GaAs (space group F-43m, no. 216), Bi_As at the As core of the 30° Shockley partial dislocation, Burgers vector 1/6⟨112⟩, line along ⟨110⟩, glide plane (111), core structure: glide set, with its core atoms paired along the line, one defect per 16.0 Å of line
functional: HSE06 on r²SCAN geometries
remark: the same calculation in r2SCAN missed its lab check in Si
binding energy to the dislocation in charge state 0 (positive = attractive): 0.36 eV